Computed values

When Ag2SnS2Te (space group Cmc21) is calculated with DFT (PBEsol), the GH is 13.45 GPa, the VRH Young's modulus is 37.22 GPa, the maximum zone-centre phonon frequency ω_max of the modelled cell is 340.3 cm^-1, the Poisson's ratio νH in the Hill approximation is 0.384, the vL (polycrystal) is 3.579 km s⁻¹ and the transverse sound velocity vt of the polycrystalline aggregate is 1.556 km s⁻¹.
When GaZnAuSr (space group R3m, #160) is calculated with MACE-MPA-0 (machine-learned potential), the GH is 20.07 GPa, the VRH Young's modulus is 52.59 GPa, the elastic stiffness c11 is 91.50 GPa, the elastic stiffness c12 is 49.92 GPa, the elastic stiffness c13 is 20.20 GPa and the elastic stiffness c33 is 66.61 GPa.
We ran PET-OMat-S (machine-learned potential) on InGa2Al2P5 (space group I-4m2) and found that its GH is 43.83 GPa, its VRH Young's modulus is 110.0 GPa, its elastic stiffness c11 is 141.0 GPa, its elastic stiffness c12 is 28.63 GPa, its elastic stiffness c13 is 54.45 GPa and its elastic stiffness c33 is 115.2 GPa.
We ran MACE-MPA-0+D3(BJ) (machine-learned potential) on SnSr6GeO2 (space group Fm-3m, #225) and found that its GH is 40.67 GPa, its VRH Young's modulus is 96.17 GPa, its maximum zone-centre phonon frequency ω_max of the modelled cell is 323.1 cm^-1, its Poisson's ratio νH in the Hill approximation is 0.182, its vL (polycrystal) is 4.651 km s⁻¹ and its transverse sound velocity vt of the polycrystalline aggregate is 2.900 km s⁻¹.
When TiSiO4 (space group P2/c) is calculated with PET-OMat-S (machine-learned potential), the GH is 112.9 GPa, the VRH Young's modulus is 293.6 GPa, the Poisson's ratio νH in the Hill approximation is 0.300, the vL (polycrystal) is 9.669 km s⁻¹, the transverse sound velocity vt of the polycrystalline aggregate is 5.166 km s⁻¹ and the ΘD (elastic) is 821.3 K.
When BiMgRbCl6 (space group P312, #149) is calculated with DFT (PBEsol), the GH is 5.96 GPa, the VRH Young's modulus is 15.79 GPa, the elastic stiffness c11 is 31.36 GPa, the elastic stiffness c12 is 17.59 GPa and the elastic stiffness c13 is 10.46 GPa.
We ran PET-OMat-S (machine-learned potential) on CoIrCaSi2 (space group I-4m2, #119) and found that its GH is 81.10 GPa, its VRH Young's modulus is 200.5 GPa, its elastic stiffness c11 is 235.0 GPa, its elastic stiffness c12 is 86.83 GPa, its elastic stiffness c13 is 74.41 GPa and its elastic stiffness c33 is 202.0 GPa.
When thallium(I) nitrate (space group R3m, #160) is calculated with DFT (PBEsol), the GH is 5.06 GPa, the VRH Young's modulus is 13.84 GPa, the elastic stiffness c11 is 39.71 GPa, the elastic stiffness c12 is 20.91 GPa and the elastic stiffness c13 is 14.95 GPa.
When Sr2ZrPbO6 (space group P21/c) is calculated with DFT (PBEsol), the GH is 69.89 GPa, the VRH Young's modulus is 179.9 GPa, the maximum zone-centre phonon frequency ω_max of the modelled cell is 694.6 cm^-1, the energy relative to the composition-weighted average of SrZrO3 and SrPbO3 in their Pnma forms is 1.090 meV/atom, the Poisson's ratio νH in the Hill approximation is 0.287 and the vL (polycrystal) is 5.904 km s⁻¹.
When AlIn2ScN4 (space group Amm2, #38) is calculated with PET-MAD-S 1.6 (machine-learned potential), the GH is 65.21 GPa, the VRH Young's modulus is 170.8 GPa, the Poisson's ratio νH in the Hill approximation is 0.309, the vL (polycrystal) is 6.660 km s⁻¹, the transverse sound velocity vt of the polycrystalline aggregate is 3.500 km s⁻¹ and the ΘD (elastic) is 484.1 K.
When SnMgLi2Se2Te2 (space group C2, #5) is calculated with DFT (PBEsol), the GH is 10.93 GPa, the VRH Young's modulus is 29.29 GPa, the Poisson's ratio νH in the Hill approximation is 0.340, the vL (polycrystal) is 3.276 km s⁻¹ and the transverse sound velocity vt of the polycrystalline aggregate is 1.615 km s⁻¹.
When NbKSe3 (space group R-3, #148) is calculated with MACE-MPA-0 (machine-learned potential) (remark: doubtful), the GH is 6.38 GPa, the VRH Young's modulus is 17.30 GPa, the Poisson's ratio νH in the Hill approximation is 0.355, the vL (polycrystal) is 2.707 km s⁻¹, the transverse sound velocity vt of the polycrystalline aggregate is 1.283 km s⁻¹ and the ΘD (elastic) is 135.9 K.
We ran MACE-MPA-0 (machine-learned potential) on PdKCsBr4 (space group I-4m2, #119) and found that its GH is 4.43 GPa, its VRH Young's modulus is 11.39 GPa, its maximum zone-centre phonon frequency ω_max of the modelled cell is 247.8 cm^-1, its energy relative to the composition-weighted average of Cs2PdBr4 and K2PdBr4 in their I4/mmm forms is 13.49 meV/atom, its Poisson's ratio νH in the Hill approximation is 0.285 and its vL (polycrystal) is 2.097 km s⁻¹.
When Br4I3Cl (space group Imm2) is calculated with DFT-LDA, the GH is 8.29 GPa, the VRH Young's modulus is 21.32 GPa, the maximum zone-centre phonon frequency ω_max of the modelled cell is 216.2 cm^-1, the energy relative to the composition-weighted average of BrCl and BrI in their Cmcm forms is -7.569 meV/atom and the Poisson's ratio νH in the Hill approximation is 0.285.
We ran MACE-MPA-0 (machine-learned potential) on GaRu2YSi (space group I4mm, #107) and found that its GH is 51.67 GPa, its VRH Young's modulus is 134.0 GPa, its elastic stiffness c11 is 180.8 GPa, its elastic stiffness c12 is 82.05 GPa, its elastic stiffness c13 is 75.92 GPa and its elastic stiffness c33 is 161.0 GPa.
When SrSb2SnO6 (space group R3, #146) is calculated with MACE-MPA-0 (machine-learned potential), the GH is 12.44 GPa, the VRH Young's modulus is 33.33 GPa, the elastic stiffness c11 is 85.06 GPa, the elastic stiffness c12 is 51.08 GPa, the elastic stiffness c13 is 12.63 GPa and the elastic stiffness c33 is 36.53 GPa.
When SiGeN2 (space group Pmn21) is calculated with PET-OMat-S (machine-learned potential), the GH is 69.60 GPa, the VRH Young's modulus is 171.4 GPa, the maximum zone-centre phonon frequency ω_max of the modelled cell is 934.0 cm^-1, the energy relative to the composition-weighted average of SiN and GeN in their Pnnm forms is -11.13 meV/atom, the Poisson's ratio νH in the Hill approximation is 0.232 and the vL (polycrystal) is 7.197 km s⁻¹.
When TiWSi2 (space group Pmn21) is calculated with SevenNet-0 (machine-learned potential), the GH is 47.14 GPa, the VRH Young's modulus is 130.1 GPa, the Poisson's ratio νH in the Hill approximation is 0.380, the vL (polycrystal) is 5.413 km s⁻¹, the transverse sound velocity vt of the polycrystalline aggregate is 2.385 km s⁻¹ and the ΘD (elastic) is 329.3 K.
When Al2Se5 (space group I4/m, #87) is calculated with DFT (PBEsol), the GH is 23.92 GPa, the VRH Young's modulus is 55.41 GPa, the elastic stiffness c11 is 59.06 GPa, the elastic stiffness c12 is -6.13 GPa, the elastic stiffness c13 is 14.05 GPa and the elastic stiffness c33 is 100.2 GPa.
We ran r2SCAN meta-GGA on SiGe (space group P-6m2) and found that its GH is 63.48 GPa, its VRH Young's modulus is 152.6 GPa, its energy relative to zinc blende is 10.60 meV/atom, its Poisson's ratio νH in the Hill approximation is 0.202 and its theoretical Vickers hardness (Hv, empirical model) is 9.586 GPa.
When PbSnSi6 (space group P-42m, #111) is calculated with GFN1-xTB (tight binding), the GH is 28.62 GPa, the VRH Young's modulus is 75.87 GPa, the elastic stiffness c11 is 99.41 GPa, the elastic stiffness c12 is 57.83 GPa, the elastic stiffness c13 is 58.07 GPa and the elastic stiffness c33 is 106.2 GPa.
We ran MACE-MPA-0 (machine-learned potential) on LaGa4 (space group I4/mmm) and found that its GH is 23.29 GPa, its VRH Young's modulus is 61.91 GPa, its elastic stiffness c11 is 73.22 GPa, its elastic stiffness c12 is 50.79 GPa, its elastic stiffness c13 is 53.00 GPa and its elastic stiffness c33 is 87.39 GPa.
When PbCa4O5 (space group I4/m, #87) is calculated with SevenNet-l3i5 (machine-learned potential), the GH is 56.31 GPa, the VRH Young's modulus is 141.0 GPa, the Poisson's ratio νH in the Hill approximation is 0.252, the vL (polycrystal) is 5.849 km s⁻¹, the transverse sound velocity vt of the polycrystalline aggregate is 3.367 km s⁻¹ and the ΘD (elastic) is 451.8 K.
We ran PET-OMAD-S (machine-learned potential) on GaCoGe (space group F-43m, #216) and found that its GH is 48.51 GPa, its VRH Young's modulus is 129.8 GPa, its elastic stiffness c11 is 188.8 GPa, its elastic stiffness c12 is 105.4 GPa, its elastic stiffness c44 is 53.65 GPa and its Poisson's ratio νH in the Hill approximation is 0.338.
When Al5GaP6 (space group Pmm2, #25) is calculated with DFT (PBEsol), the GH is 46.95 GPa, the VRH Young's modulus is 119.3 GPa, the Poisson's ratio νH in the Hill approximation is 0.271, the theoretical Vickers hardness (Hv, empirical model) is 7.090 GPa and the vL (polycrystal) is 7.509 km s⁻¹.
When VHf3N4 (space group Pmmm, #47) is calculated with MACE-MPA-0 (machine-learned potential), the GH is 121.1 GPa, the VRH Young's modulus is 314.3 GPa, the Poisson's ratio νH in the Hill approximation is 0.297, the vL (polycrystal) is 5.919 km s⁻¹, the transverse sound velocity vt of the polycrystalline aggregate is 3.180 km s⁻¹ and the ΘD (elastic) is 473.4 K.
When RhAgSe2 (space group R3m, #160) is calculated with PET-MAD-S 1.6+D3(BJ) (machine-learned potential), the GH is 19.12 GPa, the VRH Young's modulus is 53.53 GPa, the elastic stiffness c11 is 114.5 GPa, the elastic stiffness c12 is 61.83 GPa, the elastic stiffness c13 is 80.12 GPa and the elastic stiffness c33 is 150.8 GPa.
When Ga4Al3P3Sb4 (space group R3m) is calculated with SevenNet-l3i5 (machine-learned potential), the GH is 26.09 GPa, the VRH Young's modulus is 67.39 GPa, the elastic stiffness c11 is 89.60 GPa, the elastic stiffness c12 is 35.18 GPa, the elastic stiffness c13 is 34.63 GPa and the elastic stiffness c33 is 97.41 GPa.
We ran PET-MAD-S 1.6 (machine-learned potential) on molybdenum diphosphide (space group Fd-3m, #227) and found that its GH is 2.66 GPa, its VRH Young's modulus is 7.83 GPa, its elastic stiffness c11 is 48.78 GPa, its elastic stiffness c12 is 44.62 GPa, its elastic stiffness c44 is 3.14 GPa and its Poisson's ratio νH in the Hill approximation is 0.472.
We ran DFT (PBEsol) on ordered Sn0.25Ge1.75Pb (space group P3m1, #156) and found that its GH is 19.01 GPa, its VRH Young's modulus is 50.07 GPa, its elastic stiffness c11 is 69.13 GPa, its elastic stiffness c12 is 32.20 GPa, its elastic stiffness c13 is 31.24 GPa and its elastic stiffness c33 is 84.15 GPa.
We ran PET-MAD-S 1.6 (machine-learned potential) on GaCu2BTe3Se (space group P1, #1) and found that its GH is 32.33 GPa, its VRH Young's modulus is 82.56 GPa, its maximum zone-centre phonon frequency ω_max of the modelled cell is 487.7 cm^-1, its energy relative to the composition-weighted average of Cu2GaBSe4 and Cu2GaBTe4 in their I-4 forms is 14.02 meV/atom, its Poisson's ratio νH in the Hill approximation is 0.277 and its vL (polycrystal) is 4.175 km s⁻¹.
When B (phase not stated) at ambient pressure is measured, the shear modulus is 203 GPa and the Young's modulus is 400 GPa. We ran r2SCAN meta-GGA on α-rhombohedral boron (at 5 GPa) and found that its GH is 219.8 GPa, its VRH Young's modulus is 502.3 GPa, its elastic stiffness c11 is 502.4 GPa, its elastic stiffness c12 is 123.2 GPa and its elastic stiffness c13 is 50.06 GPa.